Calculated properties

| formula | case | functional | calculated band gap [eV] | measured |
|---|---|---|---|---|
| calcium ferrite-type SrIn2O4 | -1% equibiaxial strain in (010) | HSE06 hybrid DFT | 3.54 | unstrained SrIn2O4 (tunnel structure, Pnma): band gap 3.6 eV |